Simulation summary

Within DFT-HSE06, the (110) Fe4Hf5Nb surface (space group P4/mmm, #123) (8.8 Å thick layer) is found to have a calculated band-gap energy of 0.00 eV.